compound, space group, functional, result
ordered Hf3Sn0.5Si0.5O8, "C2/m, no. 12", GGA-PBE, avg. distance from Si to its 6 NNs 1.892 Å; avg. distance from Sn to its 6 NNs 2.064 Å
HfSi3O8, "Immm, no. 71", r²SCAN, avg. distance from Si to its 6 NNs 1.821 Å
ordered Sn0.5Si0.25Ge0.25O2, "Pm, no. 6", GGA-PBE, avg. distance from Si to its 6 NNs 1.862 Å; avg. distance from Ge to its 6 NNs 1.943 Å
Sn3SiO8, Immm, r²SCAN, avg. distance from Si to its 6 NNs 1.841 Å
SnSi3O8, C2/m, GGA-PBEsol, avg. distance from Si to its 6 NNs 1.810 Å
ordered Si0.5Ge0.5O2, "P2_1/c, no. 14", GGA-PBE, avg. distance from Si to its 6 NNs 1.813 Å
SnSiO4, Pnc2, GGA-PBEsol, avg. distance from Si to its 6 NNs 1.844 Å
ordered PbSi0.5Ge0.5O4, "Pm, no. 6", DFT-LDA, avg. distance from Si to its 6 NNs 1.843 Å; avg. distance from Ge to its 6 NNs 1.919 Å
Hf2SiGeO8, P-1, GGA-PBE, avg. distance from Si to its 6 NNs 1.848 Å
Zn3Si2GeN6, "C2/m, no. 12", GGA-PBEsol, avg. distance from Si to its 6 NNs 1.928 Å; avg. distance from Ge to its 6 NNs 2.010 Å